Crystal & Space group & Functional & Heat of formation [eV atom⁻¹] \\
\hline
La2Cu2O5 & Cmcm & r2SCAN+U+rVV10 & -2.40 \\